Simulation summary

At the rev-vdW-DF2 level, scission of surface-bound CH2CCH into surface-bound CH2C and CH on Cu(111) (remark: not checked against measurements) shows a reaction energy (each species adsorbed separately) of 1.33 eV. At the optB88-vdW//rev-vdW-DF2 level, the reaction Co(cyclo[CCHCHCHCH])* → Co* + cyclo[CCHCHCHCH]* on Co/Si-terminated CoSi(100) (remark: this method puts whole depositions too far uphill) shows a reaction energy (each species adsorbed separately) of 1.29 eV. According to r2SCAN+rVV10//rev-vdW-DF2, CH3CH* + O* → CH3C* + OH* on Ru(0001) (remark: not checked against measurements) has a reaction energy (each species adsorbed separately) of 0.02 eV. According to rev-vdW-DF2, the splitting of surface-bound MoO2(NH2) into surface-bound MoO2(NH) and one hydrogen adatom on the (001) face of beta-Mo2N terminated by molybdenum and nitrogen (remark: this method puts whole depositions too far uphill) has a reaction energy (each species adsorbed separately) of 0.13 eV. At the optB88-vdW//rev-vdW-DF2 level, the ring-opening step cyclo[CCH(O)CCHCHCH]* -> CCHCHCHCCHO* on the Mo(111) surface (remark: not checked against measurements) shows a reaction energy (each species adsorbed separately) of -0.36 eV. At the RPBE//rev-vdW-DF2 level, the reaction Al(CH3CH(CH2)CH3)(dmap)* → Al(CH3CH(CH2)CH3)* + dmap* on Al-terminated θ-CuAl2(001) (dmap: 1-dimethylamino-2-propoxide) (remark: this method puts whole depositions too far uphill) shows a reaction energy (each species adsorbed separately) of 0.22 eV. At the optB88-vdW//rev-vdW-DF2 level, the reaction SiBrCH3* → CH3* + SiBr* on Si-terminated NbSi2(10-12) (remark: not checked against measurements) shows a reaction energy (each species adsorbed separately) of -0.45 eV. According to optB88-vdW//rev-vdW-DF2, the dissociation of adsorbed SiF2N(CH3)2 into adsorbed N(CH3)2 and SiF2 on the Si-terminated Mo3Si(110) surface (remark: not checked against measurements) has a reaction energy (each species adsorbed separately) of 0.70 eV.